formula  case  theory  remark  result
gaseous BeMe  name: methylberyllium  binary-encounter-Bethe (BEB) theory on Hartree-Fock orbitals with an ωB97M-V threshold  this method missed its lab check  total electron-impact ionization cross section at the peak 5.53 Å²
gaseous Pd(allyl)H  name: (allyl)hydridopalladium  binary-encounter-Bethe (BEB) theory on G0W0 levels//ωB97X-D3(BJ)  not checked against measurements  total electron-impact ionization cross section at the peak 15.5 Å²; incident electron energy at maximum ionization cross section 74 eV